Computed values

crystal & symmetry & system & theory & density of states N(E) averaged over approximately E$_F$ ± 0.2 eV [states/eV per atom] & strain energy [meV atom⁻¹] & uniaxial stress σ (positive in tension) [GPa] \\
\hline
Ni$_2$V$_3$ & I4/mmm & +2% [001] uniaxial strain, lateral dimensions fixed & PBEsol & 0.913 & 5.607 & 7.469 \\